Calculated properties

| formula | case | theory | remark | result |
|---|---|---|---|---|
| a-Al2O3 with a surface OH coverage of 7.2 per nm² | reaction O-H* + AlMe2(OiPr) → O-AlMe2* + iPrOH (AlMe2(OiPr) = isopropoxodimethylaluminium) at a full inhibitor layer of acetylacetone (enol) (bound by Hacac + OH* → C5H7O2* + H2O; 3.6 per nm²), lateral cell area 1.11 nm², under 10 Pa of gas | transition-state theory on rev-vdW-DF2//r2SCAN+rVV10 | not checked against measurements; one patch of a glass that a learned potential made; the slab has a lower form; with estimated vibrations | log₁₀ of the net reaction rate per surface site (s⁻¹) at 150 °C, side reactions ignored -13.4; log₁₀ of the net reaction rate per surface site (s⁻¹) at 250 °C, side reactions ignored -11.2; log₁₀ of the net reaction rate per surface site (s⁻¹) at 350 °C, side reactions ignored -9.8 |
| Ge(100)-(2×1):H with one H per dimer atom | reaction Ge-H* + SiH3Cl → Ge-Cl* + SiH4, lateral cell area 1.28 nm², under 10 Pa of gas | transition-state theory on optB88-vdW//r2SCAN+rVV10 | r2SCAN+rVV10 missed its lab check on sticking probabilities; a lower path may exist | log₁₀ of the net reaction rate per surface site (s⁻¹) at 150 °C, side reactions ignored -11.6; log₁₀ of the net reaction rate per surface site (s⁻¹) at 250 °C, side reactions ignored -9.1; log₁₀ of the net reaction rate per surface site (s⁻¹) at 350 °C, side reactions ignored -7.3; log₁₀ of the net reaction rate per surface site (s⁻¹) at 450 °C, side reactions ignored -6.0 |